{"formula": "spinel Cr2HgS4", "xc": "r2SCAN+D4", "remark": "the highest polar mode's", "Γ-point TO mode frequency [cm^-1]": 364}
{"formula": "zinc-blende InP", "sg": "F-43m", "xc": "revPBE+D3", "Γ-point TO mode frequency [cm^-1]": 302, "measured": "zone-centre TO phonon 9.11 THz, or 304 cm⁻¹ (cubic)"}
{"formula": "B1 SrSe", "xc": "OFR2", "Γ-point TO mode frequency [cm^-1]": 139, "measured": "zone-centre TO phonon 141 cm⁻¹"}
{"formula": "HoPO4", "sg": "I41/amd", "xc": "revPBE", "remark": "the highest polar mode's", "Γ-point TO mode frequency [cm^-1]": 998}
{"formula": "hexagonal barium manganese oxide (BaMnO3)", "sg": "P63mc", "xc": "RPBE", "remark": "the highest polar mode's", "Γ-point TO mode frequency [cm^-1]": 630}
{"formula": "rock-salt SrS", "sg": "Fm-3m", "xc": "BLYP", "Γ-point TO mode frequency [cm^-1]": 161, "measured": "zone-centre TO phonon 185 cm⁻¹"}
{"formula": "rock-salt LiBr", "xc": "PBE", "Γ-point TO mode frequency [cm^-1]": 141, "measured": "zone-centre TO phonon 170.9 cm⁻¹ (300 K)"}
{"formula": "CsCl-type CsBr", "sg": "Pm-3m", "xc": "r2SCAN+D3", "Γ-point TO mode frequency [cm^-1]": 74.4, "measured": "zone-centre TO phonon 73 cm⁻¹ (CsCl type, infrared reflectivity oscillator fit)"}
{"formula": "zinc-blende BP", "sg": "F-43m", "xc": "rev-vdW-DF2", "Γ-point TO mode frequency [cm^-1]": 801, "measured": "zone-centre TO phonon 24.6 THz"}
{"formula": "perovskite CoKF3", "sg": "Pm-3m", "xc": "r2SCAN+U", "remark": "the highest polar mode's", "Γ-point TO mode frequency [cm^-1]": 217}
{"formula": "1T-ZrS2", "xc": "revPBE", "remark": "it relaxed far from the starting structure; the highest polar mode's", "Γ-point TO mode frequency [cm^-1]": 321}
{"formula": "chalcostibite CuSbS2", "xc": "r2SCAN+D4", "remark": "the highest polar mode's", "Γ-point TO mode frequency [cm^-1]": 347}
{"formula": "cubic magnesium oxide (MgO)", "sg": "Fm-3m", "xc": "optB88-vdW", "Γ-point TO mode frequency [cm^-1]": 382, "measured": "zone-centre TO phonon 413.7 cm⁻¹ (single crystal, two-oscillator Lorentz fit, IR reflectance dispersion analysis)"}
{"formula": "double perovskite WMgBa2O6", "xc": "RPBE", "remark": "the highest polar mode's", "Γ-point TO mode frequency [cm^-1]": 549}
{"formula": "B3 AlSb", "xc": "vdW-DF2", "Γ-point TO mode frequency [cm^-1]": 286, "measured": "zone-centre TO phonon 319 cm⁻¹ (300 K)"}
{"formula": "B2 TlCl", "xc": "revPBE", "remark": "negative for an imaginary frequency, so the structure is unstable in this method", "Γ-point TO mode frequency [cm^-1]": -37.3, "measured": "zone-centre TO phonon 63 cm⁻¹ (infrared reflectivity oscillator fit)"}